When the Cl interstitial (Cl_{i}) in β-moly disilicide (P6222) is calculated with DD-RSH-CAM (remark: a lower state may be missing; a further charge may be stable; this method missed its lab check), the most positive stable charge state is 1 e and the lowest stable charge state q is -1 e.
We ran r2SCAN ΔSCF on r2SCAN+rVV10 geometries on a C atom (bonded to H, 2 C and Hf; one of 2 alike) of intact adsorbed HfCp(NMe2)3 on clean (001)-oriented C54 TiSi2 surface (coverage 0.64 per nm²) (remark: not checked against measurements; the thin slab distorts; the surface is metastable, as it has a lower form; partly dissociated, with a bond stretched by over 18%) and found that its core-level C 1s binding-energy shift (relative to C bonded to H, 2 C and Hf in gaseous HfCp(NMe2)3, after adding the adsorbate-free surface's work function) is -1.79 eV, its initial-state part of the C 1s shift (relative to C bonded to H, 2 C and Hf in gaseous HfCp(NMe2)3, after adding the adsorbate-free surface's work function) is 0.13 eV and its final-state (screening) part of the C 1s shift (relative to C bonded to H, 2 C and Hf in gaseous HfCp(NMe2)3, after adding the adsorbate-free surface's work function) is -1.92 eV.